compound  symmetry  functional  calculated band gap [eV]
PtGeI6  R-3  HSE06  1.02
UIr2BeSi  P4/nmm  r2SCAN  0.00